DFT results

amorphous HfO2 with 6.7 F per nm², surface Hf atom (bonded to 5 O and F, and to C of the adsorbate; 3.4 Å below the adsorbate-free surface's top heavy atom) beside intact adsorbed Ru(EtCp)2, coverage 0.84 per nm²
functional: r2SCAN ΔSCF on r2SCAN+rVV10 geometries
remark: its lab check passed, but had no case like this; one small patch, and a learned potential made the glass; the surface is metastable, as it has a lower form; less sure for a transition metal in a compound
Hf 4f7/2 initial-state shift vs. the substrate line: 0.61 eV